First-principles data

Formula; System; Functional; Remark; Result
monoclinic O2Zr; Cl atom occupying an O lattice site neighboring a Ge atom occupying a Zr lattice site, charge +1, on the O site with 3 Zr at 2.05 to 2.16 Å, atom: Ge with 5 O at 1.83 to 1.96 Å and 1 Cl at 2.32 Å, part of the defect; r2SCAN ΔSCF; such values missed their lab check; "Ge 2p XPS chemical shift vs. Ge on the Zr site (q = 0) 0.29 eV; initial-state contribution to the Ge 2p core-level shift relative to substitutional Ge on the Zr site in charge state 0 0.31 eV; Ge 2p XPS shift due to final-state effects (referenced to germanium substituting for zirconium in the 0 charge state) -0.02 eV"
GeO2 on (001) germanium (model 2); "Ge atom (bonded to 2 O at 1.83 to 1.85 Å and 1 Ge at 2.64 Å; 0.0 Å from the defect's centre; 1.5 Å into the amorphous GeO2 from the interface) at a Ge dangling bond (backed by two O and one Ge) (charge -1; 1.5 Å into the amorphous GeO2 from the interface) in a stack"; r2SCAN ΔSCF on HSE06 geometries; "atoms' shifts narrowly missed their lab check; one small model of the interface"; Ge 2p core-level shift relative to the same atom in the defect-free structure -1.42 eV